Q: What does vdW-DF-C09 give for CsYSe2 (R-3m)?
A: The cell volume per atom is 31.2 Å³ per atom.

Task: estimate the HISS result for magnesium selenide (#160) (+3% uniaxial deformation along [1-100], cell otherwise fixed).
Answer: calculated energy band gap 3.89 eV
Experimentally, unstrained MgSe (zinc blende, F-43m) has a band gap of 4.05 eV (300 K).

Q: What does EAM (force field) give for L21 TiCu2Al (+2% isotropic strain within the (110) plane)?
A: The wavenumber of the lowest-lying optical phonon at the Brillouin zone centre (negative if imaginary) is 135.3 cm^-1.

Task: estimate the r2SCAN result for LaY2O4I (P4/mmm) (on the lattice of LaSb2O4I).
Answer: wavenumber of the lowest-lying optical phonon at the Brillouin zone centre (negative if imaginary) 16.65 cm^-1

Task: estimate the r2SCAN result for ordered Sn0.75Ge0.25O2 (#115) (P = 2.5 GPa).
Answer: relative volume change -1.412 %

Task: estimate the HSE06 result for MnAu5 (#65).
Answer: DOS near EF (about ±0.2 eV) 0.244 states/eV per atom, spin polarisation of the electronic states near the Fermi level -9.16 % and highest spin moment of any atom 4.619 Bohr magnetons

Q: What does BEEF-vdW give for Cs2Rb2BeP2 (#166)?
A: The average electron effective mass is 0.31 m_0.

Q: What does LAK give for SnGe2Si5 (P-42m) (-1% uniaxial strain along [001])?
A: The calculated minimum direct band gap is 0.651 eV.

Task: estimate the r2SCAN result for BaZnIn3 (#119).
Answer: E_f -0.44 eV atom⁻¹

Task: estimate the SevenNet-0 (machine-learned potential) result for Hf2GaBi3 (P-4m2) (at 3 GPa).
Answer: wavenumber of the lowest-lying optical phonon at the Brillouin zone centre (negative if imaginary) 32.71 cm^-1

Task: estimate the PET-MAD-S 1.6 (machine-learned potential) result for MgZrZnSn (#47).
Answer: wavenumber of the lowest-lying optical phonon at the Brillouin zone centre (negative if imaginary) 105.0 cm^-1

Task: estimate the PBEsol result for Fe5SiAs (#123) (-1% isotropic strain within the (001) plane).
Answer: cell volume per atom 11.9 Å³ per atom

Q: What does PBEsol give for ordered Mg0.25Hg0.75S0.5Se0.5 (#160)?
A: The E_f is -0.37 eV atom⁻¹.

Task: estimate the PET-MAD-S 1.6 (machine-learned potential) result for SrAu2GaSn (#119).
Answer: G_Hill 17.01 GPa, Young's modulus (Voigt–Reuss–Hill average) 47.09 GPa, elastic constant C11 91.97 GPa, elastic constant C12 41.22 GPa, elastic constant C13 66.30 GPa and elastic constant C33 87.53 GPa

Q: What does PBEsol give for ordered CaS0.75Se0.25 (#221)?
A: The wavenumber of the lowest-lying optical phonon at the Brillouin zone centre (negative if imaginary) is 98.16 cm^-1, the Tr(κL)/3 at 300 K is 14.22 W/(m K) and the mean κ_lat of the monoisotopic crystal at T = 300 K is 14.86 W/(m K).

Task: estimate the HSE06 result for ordered ScGa0.5Al0.5 (#225).
Answer: E_f -0.55 eV atom⁻¹

Task: estimate the r2SCAN result for chromium disilicide (#70).
Answer: wavenumber of the lowest-lying optical phonon at the Brillouin zone centre (negative if imaginary) 185.1 cm^-1

Q: What does r2SCAN give for NaAlSe2 (#122)?
A: The calculated energy band gap is 3.36 eV.

Q: What does r2SCAN give for HgZn3Se2Te2 (R3m) (+2% uniaxial strain along [1-100], other dimensions held)?
A: The wavenumber of the lowest-lying optical phonon at the Brillouin zone centre (negative if imaginary) is 20.87 cm^-1.

Task: estimate the MACE-MPA-0 (machine-learned potential) result for ordered Pt2Ge0.5Si0.5 (#123) (remark: without LO-TO splitting).
Answer: maximum zone-center phonon frequency (no LO-TO splitting) 340 cm^-1

Q: What does r2SCAN give for ordered TiSi0.5Ge0.5O4 (#119) (lattice parameters set to Hf2SiGeO8 values)?
A: The wavenumber of the lowest-lying optical phonon at the Brillouin zone centre (negative if imaginary) is -54.72 cm^-1.

Task: estimate the PBEsol result for CuAu-ordered Ga0.5Al0.5N (#115) (P = 8 GPa).
Answer: orientationally averaged effective hole mass (harmonic average) 0.546 m_0

Q: What does PBEsol give for Cd2Mg3ZnS6 (#1)?
A: The E_f is -1.06 eV atom⁻¹.

Q: What does HSE06 give for ZrRuC (P-62m)?
A: The DOS near EF (about ±0.2 eV) is 0.416 states/eV per atom.

Task: estimate the PBEsol result for HfTiCN (#160) (lattice parameters set to VTiCN values).
Answer: DOS near EF (about ±0.2 eV) 0.246 states/eV per atom, mean magnitude of the group velocity on the Fermi surface 7.790 10⁵ m/s, intraband plasma frequency ωp (isotropic average) 6.988 eV, unscreened plasma energy in the basal plane 6.878 eV, c-axis unscreened plasma energy 7.203 eV and ρ × λ (directional average) 8.466 10⁻¹⁶ Ω m²

Q: What does PBEsol give for MgScCuZn (#216) (remark: without LO-TO splitting)?
A: The maximum zone-center phonon frequency (no LO-TO splitting) is 267 cm^-1.

Q: What does PBEsol give for Na3BiS4 (#217) (remark: doubtful)?
A: The orientationally averaged electronic relative permittivity εr,∞ is 6.802 and the long-wavelength refractive index n∞ averaged over polarisation directions is 2.608.

Q: What does HISS+SOC give for Sr2Mg2HfScPt4 (#21)?
A: The calculated energy band gap is 0.00 eV.

Q: What does RPA@r²SCAN give for InGaAlBN4 (#82)?
A: The E_f is -0.62 eV atom⁻¹.

Q: What does HSE06+D3(BJ) give for ordered Ti0.5Zr0.5Se2 (#164) (remark: without LO-TO splitting)?
A: The maximum zone-center phonon frequency (no LO-TO splitting) is 318 cm^-1.

Q: What does r2SCAN give for Ba3Mg2Cu2As4 (#164) (remark: without LO-TO splitting)?
A: The maximum zone-center phonon frequency (no LO-TO splitting) is 290 cm^-1.

Task: estimate the SOGGA11 result for ScTi2N (#65).
Answer: E_f -0.93 eV atom⁻¹